PET-OMat-S (machine-learned potential) run on FeMn2Ge (#40) finished: shear modulus (Hill average) = 70.62 GPa, Young's modulus (Hill average) = 178.8 GPa